Simulation summary

| crystal | symmetry | case | method | remark | isotropic ²⁹Si hyperfine coupling a [MHz] | axial ²⁹Si hyperfine coupling b (A∥ = a + 2b) [MHz] |
|---|---|---|---|---|---|---|
| 4H-SiC | P63mc | Cd on Si's site, 4H polytype, charge -1, spin 1/2, on the hexagonal site of Si, about C1 symmetry, nucleus: Si with 4 C at 1.84 to 1.89 Å, 1.84 Å from the atom with the most spin, mean of 2 alike | hybrid DFT (HSE06) | the isotropic part lacks core polarization | 23.3 | -0.28 |